First-principles data

With r2SCAN, we obtain for EuCdSn(10-10) in P6_3mc (16.9 Å thin film) (remark: doubtful: it includes the strain energy of another functional's geometry) a specific surface energy of 1.0 J m-2. With r²SCAN+SOC, we obtain for the (001) surface of RbSrCl3 in Pnma (15.2 Å film) (remark: doubtful: it includes the strain energy of another functional's geometry) a specific surface energy of 0.3 J m-2. With PBEsol+D3(BJ), we obtain for Cs5HF4(1 1 0) in I4/m (13.4 Å thin film) (remark: doubtful: it includes the strain energy of another functional's geometry) a specific surface energy of 0.4 J m-2. Calculations on SrLa4Ag5(1 1 0) in P4/mmm (8.0 Å thin film) with AM05 (remark: doubtful: it includes the strain energy of another functional's geometry) yield a specific surface energy of 0.9 J m-2. Calculations on AgGa2AsSe2(1 0 0) in I-4m2 (4.0 Å thin film) with vdW-DF3-opt2 (remark: doubtful: it includes the strain energy of another functional's geometry) yield a specific surface energy of 0.5 J m-2. With r²SCAN+SOC, we obtain for YPd3Au4(1 0 0) in Immm (5.9 Å thin film) (remark: doubtful: it includes the strain energy of another functional's geometry) a specific surface energy of 1.4 J m-2. With PET-MAD-S 1.6 (machine-learned potential), we obtain for the (010) surface of CaZnAs in C2/m (12.6 Å film) a specific surface energy of 0.7 J m-2. Calculations on Ti3W3Al2(10-10) in R32 (8.2 Å thin film) with SevenNet-l3i5 (machine-learned potential) yield a specific surface energy of 2.7 J m-2. Calculations on GdRu2B2(0 1 0) in Fddd (8.9 Å thin film) with PET-OMat-S (machine-learned potential) yield a specific surface energy of 2.1 J m-2. With PBEsol, we obtain for Mn3N2(0001) in R-3c (6.8 Å thin film) a specific surface energy of 1.5 J m-2. With r2SCAN, we obtain for the (100) surface of Pb4SnSSe4 in I4/m (14.3 Å film) a specific surface energy of 0.3 J m-2. Calculations on Ca6Mg2O(1 1 1) in Fm-3m (5.8 Å thin film) with HSE06 (remark: doubtful: it includes the strain energy of another functional's geometry) yield a specific surface energy of 0.6 J m-2. Calculations on BaMgCu2(11-20) in R-3m (4.5 Å thin film) with r2SCAN yield a specific surface energy of 0.7 J m-2. With r2SCAN, we obtain for InGa3AsSb3(11-20) in R3m (4.3 Å thin film) a specific surface energy of 0.4 J m-2. Calculations on ScFe4As2(1 0 0) in P4_2/mnm (3.5 Å thin film) with LDA (remark: doubtful: it includes the strain energy of another functional's geometry) yield a specific surface energy of 2.1 J m-2. With TM, we obtain for BaAg2Zn2(1 0 0) in I4/mmm (9.4 Å thin film) (remark: doubtful: it includes the strain energy of another functional's geometry) a specific surface energy of 0.8 J m-2. With HSE06, we obtain for K2CdSnS4(1 0 0) in I-42m (15.4 Å thin film) a specific surface energy of 0.2 J m-2. Calculations on AgCu9(1 0 1) in P4/mmm (5.1 Å thin film) with PBEsol yield a specific surface energy of 1.8 J m-2. Calculations on Al5P2Sb3(1 0 0) in Imm2 (6.2 Å thin film) with r²SCAN+SOC (remark: doubtful: it includes the strain energy of another functional's geometry) yield a specific surface energy of 0.8 J m-2. With r2SCAN, we obtain for Ba2Sr6Au(1 1 1) in Fm-3m (7.0 Å thin film) a specific surface energy of 0.3 J m-2. Calculations on Sc2HfIn(1 1 0) in P4/mmm (9.2 Å thin film) with LDA (remark: doubtful: it includes the strain energy of another functional's geometry) yield a specific surface energy of 1.5 J m-2. With r²SCAN+rVV10, we obtain for the (111) surface of Ni6In2C in Fm-3m (17.3 Å film) a specific surface energy of 1.7 J m-2. Calculations on Tl4ZrTe4(1 1 0) in C2/m (16.2 Å thin film) with LDA (remark: doubtful: it includes the strain energy of another functional's geometry) yield a specific surface energy of 0.4 J m-2. Calculations on the (010) surface of Ca6Pd5Ag in Cmmm (14.9 Å film) with LDA (remark: doubtful: it includes the strain energy of another functional's geometry) yield a specific surface energy of 1.0 J m-2.